Calculated properties

We ran DFT (r2SCAN) on ScIrO4 in P2/c, No. 13 and found that its elastic shear modulus is 74 GPa and its tensile modulus is 198 GPa.